DFT results

When Nb3WS8 in R-3m is calculated with PET-OMat-S (machine-learned potential) (remark: doubtful: it includes the strain energy of another functional's geometry), the E_mix (ref. NbS2 and WS2, both R-3m) is 0.781 meV per atom.